Simulation summary

crystal & space group & system & measured & method & remark & surface energy γ [J/m^2] \\
\hline
Cd$_{2}$AsCl(11$\bar{2}$0) surface & P3m1, no. 156 & thickness t = 4.5 Å & - & PBE & - & 0.08 \\
CdZn$_{2}$S$_{3}$(100) surface & I$\bar{4}$m2, no. 119 & thickness t = 3.9 Å & - & LDA & - & 0.60 \\
B1 hafnium monocarbide(110) surface & - & thickness t = 4.8 Å & HfC (phase not stated): mean surface energy 2.13 J/m² (1723 K, multiphase equilibrium) & PBE & doubtful: it includes the strain energy of another functional's geometry & 3.71 \\
Hf$_{2}$TiCN$_{2}$(010) surface & Imm2, no. 44 & thickness t = 9.0 Å & - & r²SCAN & doubtful: it includes the strain energy of another functional's geometry & 1.63 \\
In$_{2}$GaP$_{3}$(11$\bar{2}$0) surface & P3m1, no. 156 & thickness t = 8.1 Å & - & MACE-MPA-0 (machine-learned potential) & - & 0.55 \\
TaPbSe$_{2}$(11$\bar{2}$0) surface & P$\bar{6}$m2, no. 187 & thickness t = 3.4 Å & - & r²SCAN+rVV10 & doubtful: it includes the strain energy of another functional's geometry & 0.95 \\
CoMnAs2 & Pmn21 & (100) surface, 5.2 Å film & - & LDA & doubtful: it includes the strain energy of another functional's geometry & 1.81 \\
PtCu$_{2}$(11$\bar{2}$0) surface & P$\bar{3}$m1, no. 164 & thickness t = 6.7 Å & - & MACE-MPA-0 (machine-learned potential) & - & 1.70 \\
GaAlN$_{2}$(11$\bar{2}$0) surface & P3m1, no. 156 & thickness t = 9.4 Å & - & PBE+D3 & doubtful: it includes the strain energy of another functional's geometry & 2.26 \\
InAlSb$_{2}$(11$\bar{2}$0) surface & P3m1, no. 156 & thickness t = 4.5 Å & - & LDA & doubtful: it includes the strain energy of another functional's geometry & 0.48 \\
Co2GeSi & P21 & (100) surface, 9.1 Å film & - & PBEsol & doubtful: it includes the strain energy of another functional's geometry & 1.87 \\
RuNiAl$_{2}$(110) surface & P4/mmm, no. 123 & thickness t = 8.4 Å & - & RPBE & doubtful: it includes the strain energy of another functional's geometry & 1.72 \\